DFT results

hydroxylated hexagonal La₂O₃(0001) with a surface OH concentration of 10.0 × 10¹⁴ cm⁻², N atom (in C6H18N3Zr; bonded to 2 C and Zr; accepting an H bond from O; one of 3 alike) of the adsorbed product of the step O-H* + Zr(NMe2)4 → O-Zr(NMe2)3* + HNMe2, surface coverage 0.83 nm⁻²
functional: r²SCAN ΔSCF on r²SCAN+rVV10 geometries
remark: not checked against measurements; one of several forms of this termination; the surface is metastable, as it has a lower form; the product may have lower forms
initial-state part of the N 1s shift (relative to N bonded to 2 C and Zr in gaseous Zr(NMe2)4): -1.07 eV

bare TiN(100), N atom (in C4H10N; bonded to H and C, and to Ti of the surface) of the adsorbed product of the step SiH2(NHtBu)2 → SiH2(NHtBu)* + NHtBu*, coverage 0.86 per nm²
functional: r²SCAN ΔSCF on r²SCAN+rVV10 geometries
remark: its lab check passed, but had no case like this; the program warned about the relaxation's electronic state; the product may have lower forms
initial-state part of the N 1s shift (relative to the substrate's own line): -0.59 eV